Calculated properties

a-La₂Si₂O₇, reaction La-O + H2 → La-H + H-O of one molecule with one La-O bond, for cleavage of one typical La–O bond of length 2.64 Å, La center bound to 8 O, departing O bound to 1 Si and 3 La, angles at O of 94°, 98° and 113° to the bond | r²SCAN on r²SCAN+rVV10 geometries (remark: barely checked against measurements; a learned potential made the glass; other bonds change too; probably about 0.2 eV too low, to judge by coupled cluster on molecules; the search is unsure in glasses with a metal; the attacked bond doesn't fully break) | energy of the transition state with respect to the separated reactants (free molecule and glass) 2.19 eV | E_act with respect to the molecule's most favorable state next to the bond 2.03 eV
normal-density amorphous SiO₂ generated by bond switching, reaction Si-O + HBr → Si-Br + H-O of one molecule with one Si-O bond, average of 3 typical bonds | rev-vdW-DF2 on r²SCAN+rVV10 geometries (remark: barely checked against measurements; the glass is a bond-switching model; probably about 0.2 eV too low, to judge by coupled cluster on molecules; at some sites the attacked bond doesn't fully break; at some sites a higher saddle may lie on the way) | energy of the transition state with respect to the separated reactants (free molecule and glass) 2.04 eV | E_act with respect to the molecule's most favorable state next to the bond 1.42 eV
a-ZnSnO₃, reaction Zn-O + H2 → Zn-H + H-O of one molecule with one Zn-O bond, single site picked for low TS energy, d(Zn–O) = 2.07 Å, attacked Zn coordination 4 O, leaving O coordination 3 Zn + 1 Sn, angles to the bond at that O = 97°, 111°, 125° | r²SCAN+rVV10 (remark: barely checked against measurements; a learned potential made the glass; probably about 0.2 eV too low, to judge by coupled cluster on molecules; the search is unsure in glasses with a metal; reducing the cations instead may be far more favourable; includes a lasting rearrangement of the glass) | energy of the transition state with respect to the separated reactants (free molecule and glass) 0.76 eV
SiOₓ glass (x = 1.5, simulated as Si₄₄O₆₆), reaction Si-Si + HCl → Si-Cl + H-Si of one molecule with one Si-Si bond, cleaving one typical 2.37 Å bond, attacked Si center with 3 O and 1 Si ligands, leaving Si with 2 O and 2 Si, angles to the bond at the leaving atom 99°, 109° and 117° | r²SCAN on r²SCAN+rVV10 geometries (remark: barely checked against measurements; the glass is a bond-switching model; other bonds change too; probably about 0.2 eV too low, to judge by coupled cluster on molecules) | energy of the transition state with respect to the separated reactants (free molecule and glass) 2.18 eV | E_act with respect to the molecule's most favorable state next to the bond 1.07 eV
amorphous Si₄₀C₄₄H₆₀ (SiC:H, [H] = 42 at.%), reaction Si-CH3 + H2S → Si-SH + CH4 of one molecule with one Si-CH3 bond, for cleavage of one typical Si–C bond of length 1.89 Å, Si center bound to 4 C, departing C bound to 3 H and 1 Si, angles at C of 111°, 111° and 112° to the bond | PBE0-D3(BJ) on r²SCAN+rVV10 geometries (remark: barely checked against measurements; the glass is a bond-switching model; probably about 0.2 eV too low, to judge by coupled cluster on molecules) | energy of the transition state with respect to the separated reactants (free molecule and glass) 2.30 eV | E_act with respect to the molecule's most favorable state next to the bond 1.68 eV
Si₀.₅Ge₀.₅(100)-(2×1), with one Cl on each dimer atom, etch step (*Ge)2(*GeCl)SiCl + Cl(g) → (*Ge)(*GeCl)SiCl2 + *Ge• (Cl• breaking the Si-Ge back bond, from the Si side), one Si at the site coordinated before the step to Cl at 2.04 Å and Ge at 2.38, 2.39 and 2.46 Å, 1.22 nm² simulation cell | r²SCAN+rVV10 (remark: this method missed its lab check on barriers; one random arrangement of the alloy; semilocal DFT tends to lower or remove radicals' barriers; the saddle may be that of another motion; without the halogen atom's spin-orbit coupling) | transition-state energy vs. reactants at infinite separation -0.29 eV
a-ZrO₂, reaction Zr-O + H2S → Zr-SH + H-O of one molecule with one Zr-O bond, single site chosen for a low-energy product: bond length 1.96 Å, Zr under attack with 6 O neighbors, departing O with 2 Zr neighbors and a bond angle of 146° | r²SCAN on r²SCAN+rVV10 geometries (remark: barely checked against measurements; a learned potential made the glass; other bonds change too; probably about 0.2 eV too low, to judge by coupled cluster on molecules; the search is unsure in glasses with a metal) | energy of the transition state with respect to the separated reactants (free molecule and glass) 1.84 eV | E_act with respect to the molecule's most favorable state next to the bond 0.56 eV
amorphous Na2Si2O5, reaction Na-O + NH3 → Na-NH2 + H-O of one molecule with one Na-O bond, at one 2.28 Å bond picked as typical, with the attacked Na bonded to 5 O, and the leaving O to 1 Si and 3 Na at angles of 86°, 99° and 134° to the bond | PBE0-D3(BJ) on r²SCAN+rVV10 geometries (remark: barely checked against measurements; a learned potential made the glass; other bonds change too; probably about 0.2 eV too low, to judge by coupled cluster on molecules; the search is unsure in glasses with a metal; includes a lasting rearrangement of the glass) | energy of the transition state with respect to the separated reactants (free molecule and glass) 1.68 eV
SiOCN glass (H atomic fraction 11%, model stoichiometry Si₄₀O₄₀N₁₈C₁₀H₁₄), reaction Si-O + HBr → Si-Br + H-O of one molecule with one Si-O bond, for cleavage of one 1.63 Å bond selected for a low transition-state energy, where the attacked Si has 4 O neighbors and the departing O has 2 Si neighbors, with an Si–O–Si angle of 156° | rev-vdW-DF2 on r²SCAN+rVV10 geometries (remark: barely checked against measurements; the glass is a bond-switching model; probably about 0.2 eV too low, to judge by coupled cluster on molecules) | energy of the transition state with respect to the separated reactants (free molecule and glass) 0.44 eV | E_act with respect to the molecule's most favorable state next to the bond 1.04 eV
amorphous Al3O3N, reaction Al-N + H2 → Al-H + H-N of one molecule with one Al-N bond, lowest found in a search over such bonds | r²SCAN+rVV10 (remark: barely checked against measurements; a learned potential made the glass; probably about 0.2 eV too low, to judge by coupled cluster on molecules; the search is unsure in glasses with a metal) | energy of the transition state with respect to the separated reactants (free molecule and glass) 1.23 eV
amorphous H₁₂Si₁₀₈ (a-Si:H, 10 at.% H), reaction Si-H + HCl → Si-Cl + H2 of one molecule with one Si-H bond, one selected 1.49 Å bond with a low TS, the attacked Si bonded to H at 1.49 Å and to Si at 2.34, 2.36 and 2.37 Å, the leaving H bonded to 1 Si | r²SCAN+rVV10 (remark: barely checked against measurements; a learned potential made the glass; other bonds change too; some cells of the glass have a lower form; probably about 0.2 eV too low, to judge by coupled cluster on molecules; the highest of 3 saddles; a higher saddle may lie on the way) | energy of the transition state with respect to the separated reactants (free molecule and glass) 0.79 eV
a-Y₂O₃, reaction Y-O + NH3 → Y-NH2 + H-O of one molecule with one Y-O bond, lowest identified by screening such bonds | r²SCAN+rVV10 (remark: barely checked against measurements; a learned potential made the glass; probably about 0.2 eV too low, to judge by coupled cluster on molecules; the search is unsure in glasses with a metal; the attacked bond doesn't fully break) | energy of the transition state with respect to the separated reactants (free molecule and glass) -0.21 eV
otherwise hydrogen-terminated diamond(111), reaction B(CH3)3(g) → B(CH3)2* + CH3* (dissociative adsorption) at two neighbouring top atoms (bare C and bare C), in-plane supercell area 0.88 nm² | RPBE//r²SCAN+rVV10 (remark: r2SCAN+rVV10 missed its lab check on barriers; a spin crossing wasn't calculated; a structure isn't fully relaxed; its electronic state is in doubt) | saddle-point energy relative to the separated reactants 1.24 eV
a-GeS₂, reaction S-S + HBr → S-Br + H-S of one molecule with one S-S bond, at one 2.06 Å bond picked for a low transition state, with the attacked S bonded to 1 S and 1 Ge, and the leaving S to 2 S at an angle of 107° to the bond | r²SCAN on r²SCAN+rVV10 geometries (remark: barely checked against measurements; a learned potential made the glass; probably about 0.2 eV too low, to judge by coupled cluster on molecules; the highest of 3 saddles; a higher saddle may lie on the way) | energy of the transition state with respect to the separated reactants (free molecule and glass) 1.18 eV | E_act with respect to the molecule's most favorable state next to the bond 1.23 eV
(0001)-oriented β-Si₃N₄ covered by NH₂ and NH species at respective areal densities of 6.0 and 6.0 per nm², etch step (*N)2(*NH)Si(CH3) + HF(g) + H2O(g) → (*N)2SiF(CH3)···*NH2 + H2O(g) (HF adding across the Si-N back bond (to *NH), with H2O as the proton's relay), A_cell = 1.50 nm² | rev-vdW-DF2//r²SCAN+rVV10 (remark: r2SCAN+rVV10 missed its lab check on barriers) | relative TS energy (separated reactants = 0) 0.01 eV | energy barrier for the reverse reaction, starting from an intermediate 0.33 eV
a-Si₂N₂O (1.7 NH₂ nm⁻², 3.4 OH nm⁻², 3.4 NH nm⁻²), etch step (*N)(*O)2SiF + HF(g) + NH3(g) → (*N)(*O)SiF2 + *OH + NH3(g) (HF breaking the Si-O back bond, with NH3 as the proton's relay), reactive Si (initial bond lengths to F, O, O, N of 1.59, 1.62, 1.62, 1.70 Å), scission of the 1.62 Å bond, 1.18 nm² supercell | rev-vdW-DF2//r²SCAN+rVV10 (remark: r2SCAN+rVV10 missed its lab check on barriers; a higher saddle may lie on the way; its edge-sharing tetrahedra may be unusually reactive; one patch of a glass that a learned potential made; one site of one small amorphous model; the saddle covers only a later part of the step; the surface is metastable, as it has a lower form) | relative TS energy (separated reactants = 0) -0.90 eV
a-LaAlO₃, reaction Al-O + H2 → Al-H + H-O of one molecule with one Al-O bond, single typical site, bond length 1.76 Å, target Al coordination: 4 O, leaving O coordination: 2 Al and 1 La, angles to the bond at O: 113°, 125° | r²SCAN on r²SCAN+rVV10 geometries (remark: barely checked against measurements; a learned potential made the glass; other bonds change too; probably about 0.2 eV too low, to judge by coupled cluster on molecules; the search is unsure in glasses with a metal; the attacked bond doesn't fully break) | energy of the transition state with respect to the separated reactants (free molecule and glass) 2.30 eV
a-GeSe₂, reaction Ge-Se + NH3 → Ge-NH2 + H-Se of one molecule with one Ge-Se bond, for cleavage of one 2.37 Å bond selected for a low transition-state energy, where the attacked Ge has 4 Se neighbors and the departing Se has 2 Ge neighbors, with an Ge–Se–Ge angle of 101° | rev-vdW-DF2 on r²SCAN+rVV10 geometries (remark: barely checked against measurements; a learned potential made the glass; probably about 0.2 eV too low, to judge by coupled cluster on molecules; a higher saddle may lie on the way) | energy of the transition state with respect to the separated reactants (free molecule and glass) 0.45 eV | E_act with respect to the molecule's most favorable state next to the bond 0.82 eV
amorphous GeSe, reaction Ge-Ge + HCl → Ge-Cl + H-Ge of one molecule with one Ge-Ge bond, lowest found in a search over such bonds | r²SCAN on r²SCAN+rVV10 geometries (remark: barely checked against measurements; a learned potential made the glass; probably about 0.2 eV too low, to judge by coupled cluster on molecules; the molecule may have easier ways to react; the attacked bond doesn't fully break) | energy of the transition state with respect to the separated reactants (free molecule and glass) 0.99 eV
a-InGaZnO₄ (6.9 OH/nm²), reaction O-H* + SiHCl3 → O-SiHCl2* + HCl (first ligand exchange), A_cell = 1.16 nm² | r²SCAN+rVV10 (remark: this method missed its lab check on barriers; a higher saddle may lie on the way; one patch of a glass that a learned potential made) | relative energy of the TS (separated reactants = 0) -0.33 eV | reverse activation energy relative to the adsorbed products 0.84 eV
organosilicate glass (SiCOH) with one methyl group to three Si (modelled as Si30C10O55H30), reaction Si-CH3 + HBr → Si-Br + CH4 of one molecule with one Si-CH3 bond, at one 1.83 Å bond picked as typical, with the attacked Si bonded to 3 O and 1 C, and the leaving C to 3 H and 1 Si at angles of 109°, 111° and 112° to the bond | PBE0-D3(BJ) on r²SCAN+rVV10 geometries (remark: barely checked against measurements; the glass is a bond-switching model; probably about 0.2 eV too low, to judge by coupled cluster on molecules) | energy of the transition state with respect to the separated reactants (free molecule and glass) 1.79 eV | E_act with respect to the molecule's most favorable state next to the bond 2.01 eV
amorphous As2Se3, reaction As-Se + H2 → As-H + H-Se of one molecule with one As-Se bond, at one 2.67 Å bond picked for a low transition state, with the attacked As bonded to 3 Se, and the leaving Se to 2 As at an angle of 108° to the bond | r²SCAN+rVV10 (remark: barely checked against measurements; a learned potential made the glass; probably about 0.2 eV too low, to judge by coupled cluster on molecules) | energy of the transition state with respect to the separated reactants (free molecule and glass) 1.19 eV | E_act with respect to the molecule's most favorable state next to the bond 0.89 eV
GaN(0001) with three F for every four top Ga atoms, ligand transfer F* + AlCl(CH3)2 → CH3* + AlFCl(CH3), which hands CH3 to a top Ga atom (originally bonded to 3 N and 3 F), 1.40 nm² slab cell | RPBE//r²SCAN+rVV10 (remark: r2SCAN+rVV10 missed its lab check on barriers; a barrierless path may exist; a bond has opened before the start, over an unknown barrier; the polar slab has an unscreened field) | transition-state energy vs. reactants at infinite separation -1.33 eV | reverse activation energy from the adsorbed products 1.39 eV
amorphous GeO2, reaction Ge-O + HCl → Ge-Cl + H-O of one molecule with one Ge-O bond, at one 1.75 Å bond picked as typical, with the attacked Ge bonded to 4 O, and the leaving O to 2 Ge at an angle of 126° to the bond | r²SCAN+rVV10 (remark: barely checked against measurements; a learned potential made the glass; probably about 0.2 eV too low, to judge by coupled cluster on molecules; the highest of 2 saddles) | energy of the transition state with respect to the separated reactants (free molecule and glass) 0.64 eV | E_act with respect to the molecule's most favorable state next to the bond 1.02 eV
amorphous WO3, reaction W-O + HCl → W-Cl + H-O of one molecule with one W-O bond, mean over 3 typical bonds | r²SCAN+rVV10 (remark: barely checked against measurements; a learned potential made the glass; its cells are open ones, with large voids; probably about 0.2 eV too low, to judge by coupled cluster on molecules; the search is unsure in glasses with a metal; at some sites the attacked bond doesn't fully break) | energy of the transition state with respect to the separated reactants (free molecule and glass) 0.52 eV
a-La₂O₃, reaction La-O + NH3 → La-NH2 + H-O of one molecule with one La-O bond, one scissile bond of 2.55 Å picked for a low-energy TS, attacked La centre bearing 6 O, departing O bearing 4 La at 89°, 94° and 122° to the scissile bond | PBE0-D3(BJ) on r²SCAN+rVV10 geometries (remark: barely checked against measurements; a learned potential made the glass; other bonds change too; probably about 0.2 eV too low, to judge by coupled cluster on molecules; the search is unsure in glasses with a metal; the attacked bond doesn't fully break) | energy of the transition state with respect to the separated reactants (free molecule and glass) -0.14 eV
amorphous silicon oxycarbide with 9% C and no H (modelled as Si42C10O64), reaction Si-C + HBr → Si-Br + H-C of one molecule with one Si-C bond, at one 1.89 Å bond picked as typical, with the attacked Si bonded to 2 O and 2 C, and the leaving C to 4 Si at angles of 82°, 112° and 120° to the bond | r²SCAN+rVV10 (remark: barely checked against measurements; the glass is a bond-switching model; probably about 0.2 eV too low, to judge by coupled cluster on molecules) | energy of the transition state with respect to the separated reactants (free molecule and glass) 2.94 eV | E_act with respect to the molecule's most favorable state next to the bond 3.37 eV
SnF4(001), ligand transfer F* + Ga(CH3)3 → CH3* + GaF(CH3)2, which hands CH3 to a top Sn atom (originally bonded to 6 F), 1.65 nm² cell | r²SCAN+rVV10 (remark: this method missed its lab check on barriers) | transition-state energy vs. reactants at infinite separation -0.15 eV | reverse activation energy from the adsorbed products 2.17 eV
a-TiSi₂O₆, reaction Si-O + H2O → Si-OH + H-O of one molecule with one Si-O bond, one typical scissile bond of 1.61 Å, first coordination shell of the attacked Si: 4 O, of the leaving O: 1 Si and 1 Ti subtending 139° | rev-vdW-DF2 on r²SCAN+rVV10 geometries (remark: barely checked against measurements; a learned potential made the glass; other bonds change too; probably about 0.2 eV too low, to judge by coupled cluster on molecules; the search is unsure in glasses with a metal; the attacked bond doesn't fully break; a higher saddle may lie on the way; counted from a lower form of the glass) | energy of the transition state with respect to the separated reactants (free molecule and glass) 0.80 eV
a-Nb₂O₅, reaction Nb-O + HF → Nb-F + H-O of one molecule with one Nb-O bond, attack on Nb bonded to 5 O, cleaving one typical 1.83 Å bond to O that bridges 2 Nb at 136° | PBE0-D3(BJ) on r²SCAN+rVV10 geometries (remark: barely checked against measurements; a learned potential made the glass; other bonds change too; probably about 0.2 eV too low, to judge by coupled cluster on molecules; the search is unsure in glasses with a metal; the attacked bond doesn't fully break; a higher saddle may lie on the way) | energy of the transition state with respect to the separated reactants (free molecule and glass) 0.81 eV | E_act with respect to the molecule's most favorable state next to the bond 1.25 eV
CH₂-bridged OSG (SiCOH) with CH₂ at 25% of the bridging sites (modeled as Si₃₂C₁₆O₄₈H₃₂), reaction Si-C + HBr → Si-Br + H-C of one molecule with one Si-C bond, at one 1.87 Å Si–C linkage selected for a low-energy final state, target Si bonded to 2 O and 2 C, leaving C to 2 H and 2 Si, with Si–C–X angles of 103°, 114° and 116° | r²SCAN+rVV10 (remark: barely checked against measurements; the glass is a bond-switching model; other bonds change too; probably about 0.2 eV too low, to judge by coupled cluster on molecules) | energy of the transition state with respect to the separated reactants (free molecule and glass) 2.93 eV | E_act with respect to the molecule's most favorable state next to the bond 3.33 eV
porous OSG (SiCOH) network of composition Si₂₇C₁₈O₄₅H₅₄ with three Si atoms for every two methyl groups, reaction Si-CH3 + CH3OH → Si-OCH3 + CH4 of one molecule with one Si-CH3 bond, at one 1.85 Å Si–C linkage selected for a low-energy final state, target Si bonded to 3 O and 1 C, leaving C to 3 H and 1 Si, with Si–C–X angles of 111°, 111° and 112° | r²SCAN+rVV10 (remark: barely checked against measurements; the glass is a bond-switching model; probably about 0.2 eV too low, to judge by coupled cluster on molecules) | energy of the transition state with respect to the separated reactants (free molecule and glass) 1.77 eV | E_act with respect to the molecule's most favorable state next to the bond 2.21 eV